First-principles data

Calculations on antisite F on the O sublattice (F_O) in Hg2(AsO4)F in C2/c (at (0.09, 0.06, 0.14), Wyckoff 8f, μ_i from equilibrium with the crystal's decomposition phases) with r²SCAN with HSE06 band edges yield a formation energy (E_F = E_g/2) of 0.10 eV.
Calculations on Ni incorporated on the Sb sublattice (Ni_Sb) in LaSb3O9 in Cmcm (at (0, 0.38, 0.59), Wyckoff 8f, defect E_form minimized over allowed chemical potentials) with r²SCAN with HSE06 band edges (remark: further charges may be stable) yield a formation energy (E_F = E_g/2) of 3.50 eV.
With r²SCAN with HSE06 band edges, we obtain for antisite Ca on the Bi sublattice (Ca_Bi) in CaBi2HfO6 in R3 (under growth conditions most conducive to the defect, on the 3a site at (0, 0, 0.22)) a formation energy (E_F = E_g/2) of -0.53 eV.
With r²SCAN with HSE06 band edges, we obtain for Nb incorporated on the Ti sublattice (Nb_Ti) in LiNbO3-type ZnTiO3 in R3c (in the growth regime where the defect forms most readily) (remark: further charges may be stable) a formation energy (E_F = E_g/2) of -0.92 eV.
With r²SCAN with HSE06 band edges, we obtain for Mn incorporated on the La sublattice (Mn_La) in Ba2LaAg5S6 in C2/m (in the growth regime where the defect forms most readily) a formation energy (E_F = E_g/2) of 0.47 eV.
Calculations on antisite Pd on the Sb sublattice (Pd_Sb) in LaPdSbO6 in P312 (chemical potentials set by the host's decomposition products) with r²SCAN with HSE06 band edges yield a formation energy (E_F = E_g/2) of 1.19 eV.
Calculations on Nb incorporated on the Hf sublattice (Nb_Hf) in OI-HfO2 (in the growth regime where the defect forms most readily) with r²SCAN with HSE06 band edges yield a formation energy (E_F = E_g/2) of -0.47 eV.
With r²SCAN with HSE06 band edges, we obtain for Li incorporated on the Mg sublattice (Li_Mg) in ordered Mg0.5Zn0.5O in R-3m (in the growth regime where the defect forms most readily) (remark: further charges may be stable) a formation energy (E_F = E_g/2) of -0.26 eV.
With r²SCAN+rVV10 with HSE06 band edges, we obtain for Gd incorporated on the Sb sublattice (Gd_Sb) in CuScSb2S5 in Cmc21 (under growth conditions most conducive to the defect, on the 4a site at (0, 0.35, 0.78)) a formation energy (E_F = E_g/2) of 0.26 eV.
With r²SCAN with HSE06 band edges, we obtain for Zr on Hf's site in Hf7ZrO16 in P-1 (site 2i at 0.33 0.09 0.97, in the growth that favours it most) a formation energy (E_F = E_g/2) of 0.01 eV.
With r²SCAN with HSE06 band edges, we obtain for Mn on Ca's site in CaBi2O4 in C2/m (in the growth that favours it most) (remark: further charges may be stable) a formation energy (E_F = E_g/2) of -0.07 eV.
With r²SCAN with HSE06 band edges, we obtain for Al incorporated on the Ge sublattice (Al_Ge) in MgGa2GeN4 in I-42m (in the growth regime where the defect forms most readily) a formation energy (E_F = E_g/2) of 0.96 eV.
Calculations on Mn incorporated on the Zn sublattice (Mn_Zn) in ordered Rb0.5Na0.5ZnP in P-3m1 (in the growth regime where the defect forms most readily) with r²SCAN with HSE06 band edges yield a formation energy (E_F = E_g/2) of 0.96 eV.
Calculations on F incorporated on the O sublattice (F_O) in Mg2SiO4 in Cmc21 (under growth conditions most conducive to the defect, on the 4a site at (0, 0.45, 0.98)) with r²SCAN with HSE06 band edges yield a formation energy (E_F = E_g/2) of 0.40 eV.
With r²SCAN+rVV10 with HSE06 band edges, we obtain for Sb on Sn's site in alpha-SnO in P4/nmm (in the growth that favours it most) (remark: further charges may be stable) a formation energy (E_F = E_g/2) of 0.96 eV.
Calculations on Ba on In's site in BaInGaF6 in P3m1 (in the growth that favours it most) with r²SCAN with HSE06 band edges yield a formation energy (E_F = E_g/2) of 0.63 eV.
Calculations on O incorporated on the N sublattice (O_N) in Sr5Ti2N6 in C2/c (at (0.06, 0.48, 0.38), Wyckoff 8f, defect E_form minimized over allowed chemical potentials) with r²SCAN with HSE06 band edges (remark: further charges may be stable) yield a formation energy (E_F = E_g/2) of 0.22 eV.
With r²SCAN with HSE06 band edges, we obtain for N incorporated on the O sublattice (N_O) in Ba2GeO4 in P21/c (Wyckoff site 4e at 0.23, 0.18, 0.93, growth conditions giving the lowest defect formation energy) a formation energy (E_F = E_g/2) of 1.92 eV.
Calculations on antisite Sr on the Hf sublattice (Sr_Hf) in Sr7Hf(BO3)6 in R-3 (in the growth regime where the defect forms most readily) with r²SCAN with HSE06 band edges (remark: further charges may be stable) yield a formation energy (E_F = E_g/2) of -0.18 eV.
Calculations on interstitial Ta (Ta_i) in monoclinic InTaO4 (in the growth regime where the defect forms most readily) with r²SCAN with HSE06 band edges (remark: further charges may be stable) yield a formation energy (E_F = E_g/2) of 0.98 eV.
With r²SCAN with HSE06 band edges, we obtain for Hf incorporated on the Sn sublattice (Hf_Sn) in alpha-PbO2-type SnO2 in Pbcn (in the growth regime where the defect forms most readily) a formation energy (E_F = E_g/2) of 0.23 eV.
With r²SCAN with HSE06 band edges, we obtain for Hf incorporated on the Li sublattice (Hf_Li) in ferroelectric LiTaO3 in R3c (in the growth regime where the defect forms most readily) (remark: further charges may be stable) a formation energy (E_F = E_g/2) of -3.66 eV.
With r²SCAN with HSE06 band edges, we obtain for Cl incorporated on the O sublattice (Cl_O) in Ba3Lu4O9 in R3 (9b position, fractional coordinates 0.11, 0.76, 0.47, optimal growth conditions for forming the defect) (remark: further charges may be stable) a formation energy (E_F = E_g/2) of 0.79 eV.
With r²SCAN with HSE06 band edges, we obtain for antisite Hf on the Ge sublattice (Hf_Ge) in Hf3GeO8 in P-43m (in the growth regime where the defect forms most readily) (remark: further charges may be stable) a formation energy (E_F = E_g/2) of 0.77 eV.
Calculations on Te on W's site in BaW2TeO9 in P21 (site 2a at 0.28 0.52 0.26, in the growth that favours it most) with r²SCAN with HSE06 band edges yield a formation energy (E_F = E_g/2) of 0.78 eV.
Calculations on Mn incorporated on the Cu sublattice (Mn_Cu) in CuHg2GaS4 in I-4 (in the growth regime where the defect forms most readily) with r²SCAN with HSE06 band edges (remark: further charges may be stable) yield a formation energy (E_F = E_g/2) of -0.18 eV.
With r²SCAN with HSE06 band edges, we obtain for interstitial Cd in HgCdO2 in R-3m (in equilibrium with the phases into which the crystal would decompose) (remark: further charges may be stable) a formation energy (E_F = E_g/2) of 2.52 eV.
Calculations on Cl incorporated on the O sublattice (Cl_O) in pseudobrookite MgTi2O5 (at (0, 0.05, 0.11), Wyckoff 8f, defect E_form minimized over allowed chemical potentials) with r²SCAN with HSE06 band edges (remark: further charges may be stable) yield a formation energy (E_F = E_g/2) of 0.25 eV.
With r²SCAN with HSE06 band edges, we obtain for interstitial K (K_i) in KIO4 in I41/a (chemical potentials set by the host's decomposition products) (remark: further charges may be stable) a formation energy (E_F = E_g/2) of 0.82 eV.
With r²SCAN with HSE06 band edges, we obtain for Mg on Sc's site in ScAlO3 perovskite in Pnma (in the growth that favours it most) (remark: further charges may be stable) a formation energy (E_F = E_g/2) of -0.32 eV.
Calculations on interstitial Te (Te_i) in ordered BeTe0.6Se0.4 in I-4m2 (in the growth regime where the defect forms most readily) with r²SCAN with HSE06 band edges yield a formation energy (E_F = E_g/2) of 3.47 eV.
Calculations on interstitial B in B2AsP in P-4m2 (in the growth that favours it most) with r²SCAN with HSE06 band edges (remark: further charges may be stable) yield a formation energy (E_F = E_g/2) of 5.18 eV.